r2SCAN meta-GGA gives the (310) facet of cubic Al₂Ba₃O₁₂Os₂Sr (Pn3̄m, cubic) (remark: may be polar) a surface energy σ of 1.44 J m-2. r2SCAN meta-GGA gives the (100) facet of NaCl-type lanthanum monoselenide a surface energy σ of 0.54 J m-2. r2SCAN meta-GGA gives the (210) facet of B2 GaRu (Pm3̄m, cubic) a surface energy σ of 2.19 J m-2. r2SCAN meta-GGA predicts that the (105) facet of tetragonal Co₂KS₂ (I4/mmm, tetragonal) has a surface energy σ of 0.49 J m-2.